Computed values

| crystal | space group | theory | remark | magnetic moment [μB per atom] |
|---|---|---|---|---|
| tetragonal MgHgSi₂As₄ | I4̄ | r²SCANh | - | 0.00 |
| monoclinic CuMgO₂ | C2/m | r²SCAN | - | 0.00 |
| tetragonal CaNb₂Ru₃ | P4/mmm | r²SCAN | - | 0.00 |
| tetragonal Li₃AuO₃ | P4₂/mnm | r²SCAN | - | 0.00 |
| tetragonal Hf₄Se | I4̄2d | r²SCAN | - | 0.00 |
| 1:2 ordered perovskite Ba₃MgNb₂O₉ | - | r²SCANh | - | 0.00 |
| SmPdZn | P-62m | r²SCAN | 4f moments left out | 0.00 |
| orthorhombic La₂ZnO₄ | Cmce | HSE | - | 0.00 |
| tetragonal Mg₃Pt₁₂Sb | P4/mmm | r²SCAN | - | 0.00 |
| tetragonal Zn₃Mn₉O₁₆ | P4̄m2 | r²SCAN | the magnetic order is undecided | 0.18 |
| V6RhSi | Pm-3 | r²SCAN | - | 0.00 |
| Sn4SeS3 | P-1 | r²SCAN+rVV10 | - | 0.00 |
| Sc5Si2Te | I4/mcm | r²SCAN+rVV10 | - | 0.39 |
| TlGeF3 | P1 | r²SCAN | - | 0.00 |
| orthorhombic Tl₃F₅ | Pnma | r²SCAN0 | - | 0.00 |
| triclinic TaSbO₄ | P1̄ | r²SCAN | - | 0.00 |
| tetragonal SrMnBiF | P4/nmm | r²SCAN | - | 0.00 |
| hexagonal Nb₃Se₄ | P6₃/m | r²SCAN+D4 | - | 0.00 |
| orthorhombic MgZr₂O₅ | Cmcm | r²SCAN | - | 0.00 |
| monoclinic Rb₃GdBr₆ | C2 | r²SCAN | the magnetic order is undecided | 0.70 |
| orthorhombic CuNi₃O₄ | Cmmm | r²SCAN+U | the magnetic order is undecided | 0.00 |
| Na2MnSnS4 | P2/m | r²SCAN+rVV10 | - | 0.00 |
| orthorhombic Pt₂Ge₃ | Pnma | r²SCAN+rVV10 | - | 0.00 |
| TiPN3 | C2/c | r²SCAN | - | 0.00 |